formula	symmetry	case	functional	remark	result
gas-phase dissociative ionization e⁻ + Co(NMe2)2 → Co(NMe2) + NMe2⁺ + 2 e⁻	-	-	PBE0-D3(BJ)//ωB97X-D3(BJ)	not checked against measurements; a ground state's spin is unsure; an electronic state is unsure; the ion is taken intact, though it has a lower isomer	thermochemical threshold energy at 0 K 11.63 eV
β-Ga2O3	C2/m	vacancy of O next to a vacancy of O, on the O site with 3 Ga neighbours at a mean 1.91 Å and the O site with 3 Ga neighbours at a mean 1.87 Å, net spin 1 μB at charge +1 and 0 μB at charge 0, in a metastable form at charge 0	HISS	one charge is never the lowest (negative U); one vibration describes it poorly; such values missed their lab check	Huang Rhys factor (charge +1, from the geometry of charge 0) 57; effective phonon energy (charge +1, along the +1/0 configuration coordinate) 27 meV; Huang Rhys factor (charge 0, from the geometry of charge +1) 51; effective phonon energy (charge 0, along the +1/0 configuration coordinate) 22 meV
solid C2H4Cl6Ge2 (SMILES [Cl][Ge]([Cl])([Cl])[CH2][CH2][Ge]([Cl])([Cl])[Cl])	-	molecular solid in P21/c, primitive cell of 2 formula units, assumed to pack like the corresponding silicon compound	rev-vdW-DF2	this method missed its lab check on differences between like compounds; probably too high, as the crystal has no thermal expansion or disorder	sublimation entropy at 298 K and 1 bar 207 J/(mol K)
V_O near the interface of m-HfO$_2$ (001) over amorphous SiO$_2$	-	6.2 Å deep in the a-SiO$_2$ layer measured from interface 1, bonded to 2 Si	r2SCAN	one site in one model; shallow levels aren't counted; includes a wider rearrangement of the stack	stable charge with the Fermi level at the VBM of monoclinic HfO2 2 e; stable charge with the Fermi level at the CBM of monoclinic HfO2 0.00 e